Calculated properties

crystal	space group	functional	ħω_p [eV]	rms Fermi velocity ⟨v_F²⟩^(1/2) [×10⁵ m/s]	ρ<sub>0</sub> × λ [×10⁻¹⁶ Ω m²]	lowest plasma frequency ω<sub>p</sub> [eV]	ω<sub>p</sub>,max [eV]	ρλ product along the best axis [×10⁻¹⁶ Ω m²]
BaY<sub>5</sub>Zn<sub>6</sub>	Cmmm	r2SCAN meta-GGA	2.87	3.27	21.5	2.56	3.14	18.0
Hf<sub>2</sub>ZrCoIr<sub>2</sub>Al<sub>3</sub>	Amm2	r2SCAN meta-GGA	2.41	2.70	26.1	1.71	3.38	14.7